Simulation summary

[r2SCAN] AlNbCN (C2/m): mean Al-site bond distance (CN = 6) = 2.144 angstrom